According to r2SCAN meta-GGA, Nb_Ti in Ti2InN MAX phase (on 1 of 16 sublattice sites) has an a-axis lattice constant of 3.074 angstrom, a lattice parameter c of 14.09 angstrom, a mean dopant–neighbour distance over the 3 closest atoms of 2.177 angstrom and a relative variation of the volume per atom of 0.411 %.
At the r2SCAN meta-GGA level, Cu_Fe in alpha′-CoFe (on 1 of 16 sublattice sites) shows an a-axis lattice constant of 2.833 angstrom, a mean dopant–neighbour distance over the 8 closest atoms of 2.496 angstrom and a relative variation of the volume per atom of -0.570 %.
According to r2SCAN meta-GGA, Te_Se in Zn3S2Se (No. 115) (on 1 of 8 sublattice sites) has an a-axis lattice constant of 3.894 angstrom, a lattice parameter c of 16.46 angstrom, a mean dopant–neighbour distance over the 4 closest atoms of 2.565 angstrom and a relative variation of the volume per atom of 1.049 %.
According to r2SCAN meta-GGA, Cd substituting for In in InGa5P6 (R3) (1 in 4) has an a-axis lattice constant of 6.743 angstrom, a lattice parameter c of 19.25 angstrom, a mean dopant–neighbour distance over the 4 closest atoms of 2.512 angstrom and a relative variation of the volume per atom of -0.174 %.